DFT results

Crystal & Symmetry & Case & Functional & Remark & Result \\
\hline
IrSF & - & Pb substituting for Ir in a sheet, 1 in 12 & r²SCAN & - & net spin magnetization integrated over the cell 1 Bohr magnetons; largest on-site spin moment 0.093 Bohr magnetons \\
TlRbClBr & P4/mmm & Rb_i^0, cell size N_atoms = 32 & r²SCAN & - & net spin magnetization integrated over the cell 1 Bohr magnetons; largest on-site spin moment 0.105 Bohr magnetons \\
orthorhombic CuGeO3 & - & Na_Ge, site fraction 1/6 & r2SCAN+D3(BJ) & not the ground state & net spin magnetization integrated over the cell 5 Bohr magnetons; largest on-site spin moment 0.779 Bohr magnetons \\
LiLa2FeO6 & R-3 & Br substituting for Li, 1 in 4 & GGA-PBEsol & not the ground state; doubtful: the moment doesn't fit the electron count, so bands are partly filled on this k-mesh & net spin magnetization integrated over the cell 12.59 Bohr magnetons; largest on-site spin moment 2.607 Bohr magnetons \\
chalcopyrite GaCuS2 & - & Hf_Cu, site fraction 1/8 & WC & doubtful: the moment doesn't fit the electron count, so bands are partly filled on this k-mesh & net spin magnetization integrated over the cell 1.391 Bohr magnetons; largest on-site spin moment 0.423 Bohr magnetons \\
Al2MgO4 & I41/amd & W_Mg, site fraction 1/4 & AM05 & - & net spin magnetization integrated over the cell 4 Bohr magnetons; largest on-site spin moment 1.579 Bohr magnetons \\
Ta3Nb2V2N7 & P3m1 & Bi substituting for Ta (site 3 of 3), 16.7% Bi & r2SCAN+D3(BJ) & doubtful & net spin magnetization integrated over the cell 0.188 Bohr magnetons; largest on-site spin moment 0.034 Bohr magnetons \\
IrLaH6 & R-3m & Hf_La, site fraction 1/4 & GGA-PBEsol & doubtful & net spin magnetization integrated over the cell 0.499 Bohr magnetons; largest on-site spin moment 0.218 Bohr magnetons \\
cubic perovskite ZrBaO3 & - & P_O, site fraction 1/24 & PBEsol+SOC & - & net spin magnetization integrated over the cell 0.999 Bohr magnetons; largest on-site spin moment 0.301 Bohr magnetons; maximum absolute local orbital moment 0.001 Bohr magnetons \\
rhombohedral AlLaO3 & - & As_O, site fraction 1/24 & GGA-PBEsol & - & net spin magnetization integrated over the cell 1 Bohr magnetons; largest on-site spin moment 0.283 Bohr magnetons \\
Ca3SiO & Imma & Hf substituting for Ca (10-fold site), 1 in 18 & r2SCAN+D3(BJ) & doubtful: the moment doesn't fit the electron count, so bands are partly filled on this k-mesh & net spin magnetization integrated over the cell 0.519 Bohr magnetons; largest on-site spin moment 0.149 Bohr magnetons \\
rutile MgF2 & P42/mnm & Bi_Mg, site fraction 1/8 & GGA-PBEsol & - & net spin magnetization integrated over the cell 1 Bohr magnetons \\
NaCl-type SnTe & - & Nb_Sn, site fraction 1/16 & r²SCAN & - & net spin magnetization integrated over the cell 3 Bohr magnetons; largest on-site spin moment 2.273 Bohr magnetons \\
BiCuBaSe3 & P-1 & Co_Cu, site fraction 1/6 & r2SCAN+rVV10 & - & net spin magnetization integrated over the cell 2 Bohr magnetons; largest on-site spin moment 1.897 Bohr magnetons \\
NaLa2RuO6 & P21/c & Ba substituting for La, 1 in 8 & GGA-PBEsol & not the ground state & net spin magnetization integrated over the cell 11 Bohr magnetons; largest on-site spin moment 1.496 Bohr magnetons \\
fergusonite NbLaO4 & C2/c & Hf_Nb, site fraction 1/4 & GGA-PBEsol & - & net spin magnetization integrated over the cell 0.903 Bohr magnetons; largest on-site spin moment 0.181 Bohr magnetons \\
kyanite (Al2SiO5) & P-1 & Au_Al (site 4 of 4), site fraction 1/8 & N12 & - & net spin magnetization integrated over the cell 2 Bohr magnetons; largest on-site spin moment 0.888 Bohr magnetons \\
CdLaCsTe3 & Cmcm & Vac_La^0, cell size N_atoms = 36 & r²SCAN & - & net spin magnetization integrated over the cell 1 Bohr magnetons; largest on-site spin moment 0.137 Bohr magnetons \\
LiCaSb & Pnma & Ni substituting for Li, 1 in 8 & GGA-PBEsol & doubtful & net spin magnetization integrated over the cell 0.256 Bohr magnetons; largest on-site spin moment 0.115 Bohr magnetons \\
CuC2N3 & Cmcm & As_Cu, site fraction 1/6 & LDA & doubtful: the moment doesn't fit the electron count, so bands are partly filled on this k-mesh & net spin magnetization integrated over the cell 1.131 Bohr magnetons; largest on-site spin moment 0.290 Bohr magnetons \\
CuBSSe & Cc & Br_S, site fraction 1/10 & vdW-DF2 & - & net spin magnetization integrated over the cell 1 Bohr magnetons; largest on-site spin moment 0.304 Bohr magnetons \\
Sn4ZrS7Se3 & P3m1 & P_Se (site 1 of 3), site fraction 1/9 & r2SCAN+D3(BJ) & doubtful: the moment doesn't fit the electron count, so bands are partly filled on this k-mesh & net spin magnetization integrated over the cell 0.750 Bohr magnetons; largest on-site spin moment 0.221 Bohr magnetons \\
BS2 & P21/c & Zn-on-B substitution (site 2 of 2), substitution level 1/8 & PBEsol+D3 & - & net spin magnetization integrated over the cell 0.994 Bohr magnetons; largest on-site spin moment 0.213 Bohr magnetons \\
Al3InPSb3 & Pmm2 & Vac_Sb^0 (site 2 of 3), cell size N_atoms = 32 & HSE06 & - & net spin magnetization integrated over the cell 0.999 Bohr magnetons; largest on-site spin moment 0.067 Bohr magnetons \\
AgRb5O2Te & P4/mmm & Vac_Ag^0, cell size N_atoms = 36 & GGA-PBEsol & - & net spin magnetization integrated over the cell 1 Bohr magnetons; largest on-site spin moment 0.362 Bohr magnetons \\
Cd8SSe7 & P3m1 & Vac_Cd^0 (site 6 of 8), cell size N_atoms = 48 & r²SCAN & doubtful: the moment doesn't fit the electron count, so bands are partly filled on this k-mesh & net spin magnetization integrated over the cell 0.843 Bohr magnetons; largest on-site spin moment 0.123 Bohr magnetons \\
RuK2O2F4 & C2/m & Vac_K^0, cell size N_atoms = 36 & r²SCAN & - & net spin magnetization integrated over the cell 1 Bohr magnetons; largest on-site spin moment 0.182 Bohr magnetons \\
TlCsTe & P3m1 & Zn_Tl, site fraction 1/9 & RS-DDH & doubtful & net spin magnetization integrated over the cell 1 Bohr magnetons \\
wurtzite InP & P63mc & Ni substituting for In, 1 in 18 & r²SCAN & doubtful: the moment doesn't fit the electron count, so bands are partly filled on this k-mesh & net spin magnetization integrated over the cell 2.249 Bohr magnetons; largest on-site spin moment 1.151 Bohr magnetons \\
ZnCd5Te6 & R3 & Sb_Te (site 3 of 4), site fraction 1/12 & r²SCAN & doubtful & net spin magnetization integrated over the cell 0.482 Bohr magnetons; largest on-site spin moment 0.091 Bohr magnetons \\
CrRbCl3 & P-1 & Vac_Cr^0 (4-fold site), cell size N_atoms = 30 & WC & not the ground state & net spin magnetization integrated over the cell 18 Bohr magnetons; largest on-site spin moment 3.824 Bohr magnetons \\
PtGa2In6O8 & Fm-3m & Pb_Ga, site fraction 1/4 & r2SCAN+rVV10 & - & net spin magnetization integrated over the cell 1 Bohr magnetons; largest on-site spin moment 0.043 Bohr magnetons \\